Simulation summary

Calculations on the etch step (*O)3SiF + HCl(g) → (*O)2SiClF + *OH (HCl breaking the Si-O back bond) on a-SiO₂, surface OH number density = 4.1 per nm² (initial bond lengths at one Si site: Si–F 1.58 Å, Si–O 1.60, 1.61, 1.63 Å, cell area 1.45 nm²) with rev-vdW-DF2//r2SCAN+rVV10 (remark: r2SCAN+rVV10 missed its lab check on barriers; one patch of a glass that a learned potential made; one site of one small amorphous model; the reference surface relaxed to a lower form; the surface is metastable, as it has a lower form) yield a ΔE‡ relative to the adsorbed state of 1.27 eV, an ETS − E_separated reactants of 0.98 eV and a reverse barrier of 1.66 eV.
Calculations on the etch step (*Si)2(*SiH)SiH + H2(g) → (*Si)(*SiH)SiH2 + *SiH (H2 breaking the Si-Si back bond) on Si(100)-(2×1):H with one H on each dimer atom (surface unit cell of 1.18 nm²) with ωB97M-V//r2SCAN+rVV10 (remark: r2SCAN+rVV10 missed its lab check on barriers) yield a ΔE‡ relative to the adsorbed state of 2.88 eV, an ETS − E_separated reactants of 2.80 eV, a reverse barrier of 2.36 eV and an Ea,overall (largest rise from any state to a later one) of 2.88 eV.